Computed values

monoclinic O2Zr, tungsten substitutional on zirconium, charge 0, spin 1, about C1 symmetry, nucleus: O with 1 W at 2.12 Å and 3 Zr at 2.15 to 2.26 Å, 2.12 Å from the atom with the most spin
functional: r2SCAN on HSE06 geometries
remark: in a test radical the isotropic part was over 25% off the all-electron value
isotropic ¹⁷O hyperfine coupling a: -3.49 MHz
axial ¹⁷O hyperfine coupling b (A∥ = a + 2b): -2.65 MHz

sapphire (Al2O3), defect pair of a carbon substitutional on aluminum and a vacant aluminum site, charge 0, spin 1, about C1 symmetry, nucleus: O with 4 Al at 1.86 to 2.04 Å, 9.98 Å from the atom with the most spin
functional: DD-PBE0 on HSE06 geometries
remark: the ground state is unsure
isotropic ¹⁷O hyperfine coupling a: -14.9 MHz
axial ¹⁷O hyperfine coupling b (A∥ = a + 2b): -10.2 MHz
quadrupole coupling eQVzz/h of ¹⁷O: 3.07 MHz
net spin on the atom (in its Voronoi cell): 0.114 electrons

m-HfO2, technetium substitutional on hafnium, charge -2, spin 1/2, about C1 symmetry, nucleus: O with 3 Hf at 2.08 to 2.23 Å and 1 Tc at 2.27 Å, 2.27 Å from the atom with the most spin
functional: DD-PBE0 on HSE06 geometries
isotropic ¹⁷O hyperfine coupling a: -8.69 MHz
axial ¹⁷O hyperfine coupling b (A∥ = a + 2b): -2.54 MHz
quadrupole coupling eQVzz/h of ¹⁷O: -1.40 MHz
net spin on the atom (in its Voronoi cell): 0.012 electrons